r²SCAN predicts that diffusion of the pair of substitutional Mg and a vacancy on Ru sites along the Σ3 (112)[1-10] symmetric tilt grain boundary in CsCl-type RuAl (remark: not checked against measurements) has a segregation energy relative to the same defect in bulk RuAl (negative = favourable) of -0.95 eV.